Simulation summary

Calculations on the band of the Si-H stretch of SiH bonded to Ge and two Si (one mode per cell) at the reacting site before the step H* + H* → H2(g) (at the two atoms of one dimer (Si-H and Ge-H)) on otherwise bare Si(001)-2×1 (lateral cell size 2.4 nm²) with PBEsol (remark: not checked against measurements) yield an IR intensity per cell with the field normal to the surface of 12 km/mol.
With r²SCAN+rVV10, we obtain for the band of the rock of NH2 bonded to two Mo (one mode per cell) at the reacting site after the step NH3 → NH2* + H* (NH3 dissociates at a bond to H) on clean Mo(110) surface (lateral cell size 1.1 nm²) (remark: not checked against measurements; the product may have lower forms) an IR intensity per cell with the field normal to the surface of 0.1 km/mol.
With r²SCAN+rVV10, we obtain for the band of the antisymmetric N-H stretch of weakly hydrogen-bonded NH2 bonded to Si (one mode per cell) at the reacting site after the step N-H* + SiMe3Cl → N-SiMe2Cl* + CH4 on β-Si3N4(0001) with 6.0 NH2 and 6.0 NH per nm² (1.5 nm² cell) (remark: not checked against measurements; the product may have lower forms) an IR intensity per cell with the field normal to the surface of 15 km/mol.
Calculations on the band of the symmetric N-C stretch of CH3 bonded to N (mixed with the rock of CH3 bonded to N; one mode per cell) at the reacting site after the step O-H* + Mo(NtBu)2(NMe2)2 → O-Mo(NtBu)2(NMe2)* + HNMe2 on low-cristobalite SiO2(101) (single-silanol coverage: 4.9 nm⁻²) (lateral cell size 1.6 nm²) with r²SCAN+rVV10 (remark: not checked against measurements; the product may have lower forms) yield an IR intensity per cell with the field normal to the surface of 23 km/mol.
With PBEsol, we obtain for the band of the umbrella of CH3 bonded to N (6 modes per cell) at the reacting site after the step Ge-H* + Hf(NMe2)4 → Ge-Hf(NMe2)3* + HNMe2 on H-passivated Ge(100)-2×1 surface made up of H–Ge–Ge–H dimers (lateral cell size 1.3 nm²) (remark: not checked against measurements; the product may have lower forms) an IR intensity per cell with the field normal to the surface of 9.4 km/mol.
With PBEsol, we obtain for the band of the bend of OH bonded to two Al (the 3rd highest in wavenumber of 3 such; one mode per cell) at the reacting site before the step O-H* + SiMe3(NMe2) → O-SiMe3* + HNMe2 on OH-terminated α-Al2O3(0001) with 15.3 bridging OH nm⁻² (lateral cell size 1.4 nm²) (remark: not checked against measurements; less sure, as it couples to atoms that were held; rough, from few k-points) an in-plane IR intensity per cell (x + y) of 580 km/mol.
With PBEsol, we obtain for the band of the skeletal bend at NH bonded to C and two Cu (mixed with the bend of NH bonded to C and two Cu; one mode per cell) at the reacting site after the step aniline → NHPh* + H* (aniline dissociates at a bond to H) on clean Cu(111) surface (lateral cell size 0.9 nm²) (remark: not checked against measurements; the product may have lower forms) an IR intensity per cell with the field normal to the surface of 1.4 km/mol.
Calculations on the band of the rock of CH3 bonded to C (the highest in wavenumber of 3 such; one mode per cell) at the reacting site after the step AsH2C(CH3)3(g) → AsHC(CH3)3* + H* (at two bonded surface atoms (bare Al and bare As)) on clean AlAs(110) (lateral cell size 1.4 nm²) with PBEsol (remark: not checked against measurements; the product may have lower forms; rough, from few k-points) yield an in-plane IR intensity per cell (x + y) of 27 km/mol.
With PBEsol, we obtain for the band of the bend of OH bonded to Ta (the highest in wavenumber of 3 such; one mode per cell) on Ta2O5 (amorphous, surface OH: 4.7 nm⁻²) (lateral cell size 1.3 nm²) (remark: not checked against measurements; one small patch, and a learned potential made the glass; rough, from few k-points) an in-plane IR intensity per cell (x + y) of 73 km/mol.
Calculations on the band of the O-H stretch of hydrogen-bonded OH bonded to two Hf (2 modes per cell) at the reacting site before the step O-H* + SiMe3(NMe2) → O-SiMe3* + HNMe2 on hydroxylated monoclinic HfO2(-111), with 2.3 terminal OH and 2.3 bridging OH per nm² (1.3 nm² cell) with PBEsol (remark: not checked against measurements) yield an IR intensity per cell with the field normal to the surface of 91 km/mol.
Calculations on the band of the skeletal bend at N bonded to two C and two Ru (mixed with the antisymmetric Ru-N stretch of N bonded to two C and two Ru; skeletal bend at Ru bonded to N and 9 Ru; the 2nd highest in wavenumber of 3 such; one mode per cell) at the reacting site before the step NMe2* + H* → HNMe2 (earlier: HNMe2 dissociates at a bond to H) on clean Ru(0001) surface (lateral cell size 1.0 nm²) with r²SCAN+rVV10 (remark: not checked against measurements) yield an IR intensity per cell with the field normal to the surface of 0.2 km/mol.
Calculations on the band of the rock of CH3 bonded to N (mixed with the umbrella of CH3 bonded to Si; the highest in wavenumber of 4 such; one mode per cell) at the reacting site after the step SiMe3(NMe2) → SiMe3* + NMe2* on bare AlN(10-10) (lateral cell size 0.9 nm²) with r²SCAN+rVV10 (remark: not checked against measurements; the product may have lower forms) yield an IR intensity per cell with the field normal to the surface of 4.7 km/mol.
With r²SCAN+rVV10, we obtain for the band of the antisymmetric Mo-O stretch of O bonded to Mo and Zr (2 modes per cell) at the reacting site after the step O-H* + MoO2Cl2 → O-MoO2Cl* + HCl on hydroxylated m-ZrO2(-111) surface at a bridging OH coverage of 4.5 nm⁻² (lateral cell size 1.3 nm²) (remark: not checked against measurements; the product may have lower forms) an IR intensity per cell with the field normal to the surface of 31 km/mol.
Calculations on the band of the S-H stretch of SH2 bonded to Zn (mixed with the S-H stretch of SH bonded to Zn; the highest in wavenumber of 6 such; one mode per cell) on zincblende ZnS(110) surface with one H2S adsorbed per surface Zn atom and 1/3 of the molecules dissociated to SH + H (lateral cell size 1.2 nm²) with r²SCAN+rVV10 (remark: not checked against measurements) yield an IR intensity per cell with the field normal to the surface of 0.0 km/mol.